First-principles data

AgAl (R-3m), +0.8% uniaxial strain along [0001]; PBE (remark: without LO-TO splitting); highest phonon wavenumber at q = 0 (without LO–TO splitting): 238 cm^-1
MoPd2NiGe2 (P-4m2, No. 115); MACE-MPA-0 (machine-learned potential) (remark: without LO-TO splitting); highest phonon wavenumber at q = 0 (without LO–TO splitting): 243 cm^-1
Al2PAs (R3m), +2.25% biaxial strain in the (11-20) plane, other dimensions held; PBEsol (remark: without LO-TO splitting); highest phonon wavenumber at q = 0 (without LO–TO splitting): 392 cm^-1
AlB2N2P (Cm, No. 8); PET-OMat-S (machine-learned potential) (remark: without LO-TO splitting); highest phonon wavenumber at q = 0 (without LO–TO splitting): 1389 cm^-1